Calculated properties

Q: What does DFT-r2SCAN give for the (110) surface of SrCa5Zn4 [P4/mmm] (5.2 Å film)?
A: The surface energy per unit area is 0.6 J/m².

Q: What does MVS give for the CaMgZn2Al (100) surface [I-4m2, tetragonal] (12.6 Å film)?
A: The mean density of states in a window of roughly ±0.2 eV centred on E_F is 0.533 states/eV per atom.

Q: What does r2SCAN+D3(BJ)-ATM give for the (11-20) surface of SrAuBi [P-6m2] (7.2 Å film)?
A: The surface energy per unit area is 0.7 J/m².

Task: estimate the SCAN+rVV10 result for the ZrAg4 (001) surface [Immm, orthorhombic] (7.3 Å film).
Answer: vacuum work function 3.5 eV

Task: estimate the rVV10 result for a two-dimensional (2D) nanosheet of YGaI4 [C2/m, monoclinic] (1 layer).
Answer: EA 4.1 eV

Task: estimate the DFT-r2SCAN result for In3Ga4PAs6 [Cm, monoclinic].
Answer: a 7.131 Å, b 4.117 Å and lattice parameter c 23.77 Å

Task: estimate the DFT-r2SCAN result for a slab cut parallel to the (101) plane of Rh5Zn (about 10 Å thick ({331} on the underlying cubic axes), with Co for the outermost Rh).
Answer: magnetic moment per atom 0.6 μB/atom

Q: What does DFT-PBEsol give for P on the N site in H6AsNO4 [I-42d, tetragonal] (1 in 4) (remark: doubtful: it relaxed to a cell whose proportions differ from the given one's by over 8%)?
A: The energy of substitution is 3.3 eV.

Q: What does DFT-r2SCAN give for the Ca2Pd2Ga (010) surface [C2/c, monoclinic] (5.6 Å film)?
A: The mean density of states in a window of roughly ±0.2 eV centred on E_F is 0.541 states/eV per atom.

Task: estimate the DFT-PBEsol result for the neutral Ba vacancy in BaIr2B2 [I4/mmm, tetragonal] (25-atom cell).
Answer: mean density of states in a window of roughly ±0.4 eV centred on E_F 0.303 states/eV per atom

Q: What does sX-LDA give for BiInMn2O6 [R3, rhombohedral] (remark: doubtful)?
A: The calculated widest band gap in the vicinity of the Fermi level is 0.580 eV.

Task: estimate the WC result for the SrPt2GaAl (100) surface [I-4m2, tetragonal] (8.4 Å film) (remark: doubtful: it includes the strain energy of another functional's geometry).
Answer: surface energy per unit area 1.3 J/m²

Q: What does AM05 give for Lu on the Sr site in SrGe2O5 [C2/c, monoclinic] (1 in 4)?
A: The calculated widest band gap in the vicinity of the Fermi level is 2.342 eV and the calculated gap between the highest occupied and lowest unoccupied levels is 0.000 eV.

Q: What does r2SCAN+SOC give for the CsLuTe2 (11-20) surface [R-3m, rhombohedral] (6.6 Å film)?
A: The EA is 2.6 eV.

Q: What does DFT-HSE06 give for the Cs2SnHg2Te4 (010) surface [C2/m, monoclinic] (7.0 Å film)?
A: The calculated smallest valence-to-conduction band gap at the same k-point is 1.716 eV.

Q: What does DFT-r2SCAN give for K on the Ba site in BaAg6P2 [P4/mmm, tetragonal] (1 in 4)?
A: The mean density of states in a window of roughly ±0.4 eV centred on E_F is 0.291 states/eV per atom.

Q: What does DFT-r2SCAN give for neutral antisite Zr on the Cu sublattice in MgZr4Cu [P4/mmm, tetragonal] (24-atom cell)?
A: The average outward displacement of the defect's nearest neighbors is 0.067 Å and the maximum atomic displacement in the host lattice is 0.141 Å.

Task: estimate the MS1 result for the VWMoRu (110) surface [F-43m, cubic] (6.5 Å film).
Answer: vacuum work function 4.7 eV

Task: estimate the DFT-PBEsol result for Nd2Bi3SbO8I2 [I4mm, tetragonal].
Answer: mean density of states in a window of roughly ±0.4 eV centred on E_F 0.604 states/eV per atom, spin polarization ratio near the Fermi energy 97.87 %, largest atomic spin magnetic moment 2.801 μ_B and E_mix (ref. NdBi2O4I and NdSb2O4I, both P4/mmm) -6.678 meV atom⁻¹

Q: What does r2SCAN+D3(BJ) give for the neutral Zr vacancy (14-fold site) in Zr2In [P63/mmc, hexagonal] (36-atom cell, Zr-rich) (remark: doubtful: it includes the strain energy of another functional's geometry)?
A: The defect formation enthalpy ΔH_f is 2.0 eV.

Task: estimate the PET-OMat-S+D3(BJ) (machine-learned potential) result for Zr3S5Te [R3].
Answer: ΔH_f -1.5 eV per atom

Q: What does DFT-r2SCAN give for Zr3Rh2PdAl3 [P-62m]?
A: The elastic stiffness constant C33 is 162.9 GPa, the elastic stiffness constant C44 is 83.99 GPa, the Poisson's ratio (Voigt–Reuss–Hill average) is 0.354, the longitudinal sound velocity v_l (polycrystalline) is 5.582 km s⁻¹, the transverse wave speed c_T in a polycrystalline solid is 2.655 km s⁻¹ and the elastic Debye temperature θ_D is 343.7 K.

Task: estimate the PBEsol+DMFT result for Se on the O site (3-fold site) in Na2MnTeO6 [R3, rhombohedral] (1 in 24).
Answer: largest screened d-shell local moment in the paramagnetic phase 3.032 μ_B and largest equal-time local magnetic moment of any d shell 3.244 μ_B

Q: What does DFT-r2SCAN give for rock-salt ScS [Fm-3m]?
A: The a is 5.218 Å, the theoretical density is 3.601 g/cc, the mean distance to the closest neighbouring atom is 2.609 Å and the Sc–neighbour distance averaged over the 6 closest atoms is 2.609 Å.
Measurements on it find a = 5.165 Å (NaCl type) and a density of 3.59 g/cm³ (pycnometry).